Simulation summary

- CoIr₆Rh (P4/mmm): DFT (r2SCAN) electrons per atom (filled shells, Co 3d) 7.6, band centre from the Fermi level (filled shells, Co 3d) -2.88 eV, electrons per atom (filled shells, Rh 4d) 8.1, band centre from the Fermi level (filled shells, Rh 4d) -3.71 eV, electrons per atom (filled shells, Ir 5d) 7.9, band centre from the Fermi level (filled shells, Ir 5d) -3.76 eV
- CeF₅Tl (Immm): DFT (r2SCAN) electrons per atom (filled shells, Ce 4f) 0.8, band centre from the valence band top (filled shells, Ce 4f) -2.31 eV, electrons per atom (filled shells, F 2p) 5.4, band centre from the valence band top (filled shells, F 2p) -2.64 eV
- AgAuLa₂ (Pmc2₁): DFT (r2SCAN) electrons per atom (filled shells, La 5d) 2.2, band centre from the Fermi level (filled shells, La 5d) -1.87 eV, electrons per atom (filled shells, La 4f) 0.1, band centre from the Fermi level (filled shells, La 4f) -2.00 eV, electrons per atom (filled shells, Ag 4d) 9.7, band centre from the Fermi level (filled shells, Ag 4d) -5.33 eV
- AcPu₂Se₆Tl₃ (C2/m): r²SCAN+rVV10 electrons per atom (filled shells, Pu 6d) 2.0, electrons per atom (filled shells, Pu 5f) 5.3, band centre from the valence band top (filled shells, Pu 5f) -0.63 eV, electrons per atom (filled shells, Se 4p) 4.5, band centre from the valence band top (filled shells, Se 4p) -2.36 eV
- ScZrInGa (P4mm): DFT (r2SCAN) electrons per atom (filled shells, Sc 3d) 1.9, band centre from the Fermi level (filled shells, Sc 3d) -1.52 eV, electrons per atom (filled shells, Zr 4d) 3.1, band centre from the Fermi level (filled shells, Zr 4d) -1.70 eV, electrons per atom (filled shells, In 5s) 1.1, band centre from the Fermi level (filled shells, In 5s) -6.04 eV
- Ba₅Ga₄Mg₄ (I4/m): DFT (r2SCAN) electrons per atom (filled shells, Ba 5p) 6.0, band centre from the Fermi level (filled shells, Ba 5p) -14.05 eV, electrons per atom (filled shells, Ga 4s) 1.7, band centre from the Fermi level (filled shells, Ga 4s) -5.69 eV, electrons per atom (filled shells, Ga 4p) 3.5, band centre from the Fermi level (filled shells, Ga 4p) -1.15 eV
- As₄Ca₂GeNa₄ (Cc): r²SCAN+rVV10 electrons per atom (filled shells, Ge 4s) 1.3, band centre from the valence band top (filled shells, Ge 4s) -9.42 eV, electrons per atom (filled shells, Ge 4p) 2.6, electrons per atom (filled shells, As 4s) 1.7, band centre from the valence band top (filled shells, As 4s) -9.82 eV, electrons per atom (filled shells, As 4p) 4.5
- La6RhSe3S2 (C2/m): r²SCAN+rVV10 electrons per atom (filled shells, La 5d) 2.1, band centre from the Fermi level (filled shells, La 5d) -3.03 eV, electrons per atom (filled shells, La 4f) 0.2, band centre from the Fermi level (filled shells, La 4f) -2.49 eV, electrons per atom (filled shells, Rh 4d) 8.3, band centre from the Fermi level (filled shells, Rh 4d) -2.56 eV
- HfMnTi₄ (C2/m): DFT (r2SCAN) electrons per atom (filled shells, Hf 5d) 3.2, band centre from the Fermi level (filled shells, Hf 5d) -1.74 eV, electrons per atom (filled shells, Ti 3d) 2.9, band centre from the Fermi level (filled shells, Ti 3d) -1.44 eV, electrons per atom (filled shells, Mn 3d) 6.1, band centre from the Fermi level (filled shells, Mn 3d) -1.38 eV
- AgIn₄Ir (I4/mcm): DFT (r2SCAN) electrons per atom (filled shells, In 5p) 2.0, band centre from the Fermi level (filled shells, In 5p) -3.60 eV
- MgSb₂Sr (P4/nmm): r²SCAN+rVV10 electrons per atom (filled shells, Sb 5s) 1.8, band centre from the Fermi level (filled shells, Sb 5s) -9.17 eV, electrons per atom (filled shells, Sb 5p) 4.3, band centre from the Fermi level (filled shells, Sb 5p) -2.39 eV
- C₈H₆Cl₂Cu₂N₄ (P2₁/c): r²SCAN+rVV10 electrons per atom (filled shells, H 1s) 0.6, band centre from the valence band top (filled shells, H 1s) -7.22 eV, electrons per atom (filled shells, Cl 3p) 5.7, band centre from the valence band top (filled shells, Cl 3p) -2.97 eV
- YCoIrGe2 (I-4m2): DFT (r2SCAN) electrons per atom (filled shells, Y 4d) 2.1, band centre from the Fermi level (filled shells, Y 4d) -2.93 eV, electrons per atom (filled shells, Co 3d) 7.9, band centre from the Fermi level (filled shells, Co 3d) -1.88 eV, electrons per atom (filled shells, Ir 5d) 8.1, band centre from the Fermi level (filled shells, Ir 5d) -3.49 eV
- Ga₇Pd₁₂Y₂ (P-3): DFT (r2SCAN) electrons per atom (filled shells, Ga 4p) 2.1, band centre from the Fermi level (filled shells, Ga 4p) -3.42 eV
- ClGa₄La₃ (I4/mcm): DFT (r2SCAN) electrons per atom (filled shells, La 5d) 2.0, band centre from the Fermi level (filled shells, La 5d) -2.45 eV, electrons per atom (filled shells, La 4f) 0.2, band centre from the Fermi level (filled shells, La 4f) -1.73 eV, electrons per atom (filled shells, Ga 4s) 1.1, band centre from the Fermi level (filled shells, Ga 4s) -6.20 eV
- La4SnGeO (Cmcm): DFT (r2SCAN) electrons per atom (filled shells, Sn 5p) 3.1, band centre from the Fermi level (filled shells, Sn 5p) -1.59 eV, electrons per atom (filled shells, Ge 4s) 1.4, band centre from the Fermi level (filled shells, Ge 4s) -7.74 eV, electrons per atom (filled shells, Ge 4p) 3.1, band centre from the Fermi level (filled shells, Ge 4p) -1.57 eV
- CuN₆O₁₂PbTl₂ (Fmmm): r²SCAN+U electrons per atom (filled shells, O 2p) 4.3, band centre from the valence band top (filled shells, O 2p) -4.84 eV
- nickel(II) antimonate (P4₂/mnm): r²SCAN+U electrons per atom (filled shells, Ni 3d) 8.2, band centre from the valence band top (filled shells, Ni 3d) -1.97 eV, electrons per atom (filled shells, Sb 5s) 0.7, band centre from the valence band top (filled shells, Sb 5s) -8.50 eV, electrons per atom (filled shells, Sb 5p) 1.1, band centre from the valence band top (filled shells, Sb 5p) -5.04 eV
- C13H11N3O5 (P21): r²SCAN+rVV10 electrons per atom (filled shells, N 2p) 2.8, band centre from the valence band top (filled shells, N 2p) -5.56 eV
- BaSr4Ca5 (P4/mmm): DFT (r2SCAN) electrons per atom (filled shells, Ba 5p) 6.0, band centre from the Fermi level (filled shells, Ba 5p) -14.47 eV
- Cr₃Mn₂V (Cm): DFT (r2SCAN) electrons per atom (filled shells, V 3d) 4.0, band centre from the Fermi level (filled shells, V 3d) -1.96 eV, electrons per atom (filled shells, Cr 3d) 5.1, band centre from the Fermi level (filled shells, Cr 3d) -2.56 eV, electrons per atom (filled shells, Mn 3d) 5.6, band centre from the Fermi level (filled shells, Mn 3d) -3.39 eV
- KRbSnZn (P2₁/m): DFT (r2SCAN) electrons per atom (filled shells, Rb 4p) 6.0, band centre from the valence band top (filled shells, Rb 4p) -12.64 eV, electrons per atom (filled shells, K 3p) 6.0, band centre from the valence band top (filled shells, K 3p) -15.28 eV, electrons per atom (filled shells, Zn 3d) 10, band centre from the valence band top (filled shells, Zn 3d) -7.14 eV
- AsBaFIr (P4/nmm): DFT (r2SCAN) electrons per atom (filled shells, As 4p) 3.7, band centre from the Fermi level (filled shells, As 4p) -4.72 eV, electrons per atom (filled shells, F 2p) 5.6, band centre from the Fermi level (filled shells, F 2p) -6.56 eV
- AuLa₄SSe₂ (P2/m): r²SCAN+rVV10 electrons per atom (filled shells, La 5d) 2.2, band centre from the Fermi level (filled shells, La 5d) -2.73 eV, electrons per atom (filled shells, La 4f) 0.2, band centre from the Fermi level (filled shells, La 4f) -2.66 eV, electrons per atom (filled shells, Au 5d) 9.5, band centre from the Fermi level (filled shells, Au 5d) -5.24 eV